Calculations on the band of the symmetric Si-H stretch of SiH3 bonded to Si (one mode per cell) at the reacting site after the step SiH4(g) → SiH3* + H* (at two neighbouring top atoms (bare Si and bare Si)) on Si(111) covered with hydrogen except at the reacting site (1.2 nm² supercell) with r2SCAN+rVV10 (remark: the product may have lower forms) yield a mean internuclear distance r of the bonds taking part in the stretch of 1.485 angstrom and a Cartesian interatomic force constant along the bond of 16.6 eV/Å².
Calculations on the band of the O-H stretch of OH bonded to Ru and Si (one mode per cell) at the reacting site after the step O-H* + Ru(EtCp)(dmpd) → O-Ru(EtCp)* + Hdmpd (dmpd = 2,4-dimethylpentadienyl) on α-cristobalite SiO2(101) with a single-silanol density of 4.9 nm⁻² (1.6 nm² supercell) with GGA-PBEsol (remark: the product may have lower forms) yield a mean internuclear distance r of the bonds taking part in the stretch of 0.973 angstrom.